{"formula": "Cs4FI3", "sg": "Pm-3m", "xc": "DFT-LDA", "remark": "doubtful: the cell and its end members may not have kept one structure", "E_mix (ref. CsF and CsI, both Fm-3m) [meV/atom]": 161.9}